Calculated properties

Calculations on initially unpassivated 4H-SiC(112̄0) with 29.8 nm⁻² adsorbed H (lateral cell area of 1.07 nm²) with r2SCAN+rVV10 (remark: a rebuilt layer, which a real surface needn't reach; from a provisional projection) yield an average C-Si back-bond ICOHP before surface modification (bonds that stay intact, surface C that receives 1 added H) of -7.70 eV and a mean ICOHP of the intact C–Si back bonds after modification, for surface C bonded to 1 added H of -7.32 eV.